First-principles data

When the reaction HfCp2Me2 → Hf(C5H5)2Me* + Me* (HfCp2Me2 = bis(cyclopentadienyl)dimethylhafnium) at a full inhibitor layer of acetic acid (bound by AcOH → C2H3O2* + ½ H2; 6.7 per nm²), less one molecule per cell, on clean Cu(111) surface (1.48 nm² cell) is calculated with optB88-vdW//r2SCAN+rVV10 (remark: not checked against measurements; an unconfirmed saddle; the inhibitors move aside, over an unknown barrier), the transition-state energy relative to the separated reactants is 0.88 eV, the transition-state energy relative to the adsorbed state is 1.62 eV and the change in transition-state energy on inhibition, inhibited minus uninhibited, most favourable site on each surface is 0.97 eV. We ran r2SCAN+rVV10 on H2 adsorbed on Si(100)-(2×1), with one H on each dimer atom, carrying the product of Mo(C6H6)2 → Mo(C6H6)* + C6H6 (1.18 nm² cell) (remark: a bond of the adsorbed molecule is much longer than in the gas; the precursor's own reaction is doubtful) and found that its change in the cell's dipole moment on adsorption (positive if its positive end points outward) is 0.27 e Å, its zero-point energy (ZPE) contribution to the adsorption energy is 0.15 eV and its harmonic adsorption entropy at 250 °C and 1 bar is -126 J/(mol K). We ran rev-vdW-DF2//r2SCAN+rVV10 on the reaction O-H* + MoCl5 → O-MoCl4* + HCl at a full inhibitor layer of 3-hexyne (bound by hexyne + H* → C6H11*; 2.7 per nm²), less one molecule per cell, on a-WO3 surface (4.1 OH nm⁻²) representing the native oxide of tungsten (1.46 nm² cell) (remark: not checked against measurements; one patch of a glass that a learned potential made) and found that its reaction energy from the separated reactants to the separated products is 0.52 eV. We ran r2SCAN+rVV10 on the reaction SiH3(NSi2H6) → SiH2(NSi2H6)* + H* at a full inhibitor layer of aniline (bound by aniline → C6H6N* + ½ H2; 2.7 per nm²) on clean W(110) surface (1.48 nm² cell) (remark: the inhibitors move aside, over an unknown barrier) and found that its TS bond length of the reacting Si–H pair is 2.22 Å, its TS bond length of the reacting Si–W pair is 2.48 Å and its TS bond length of the reacting H–W pair is 1.77 Å.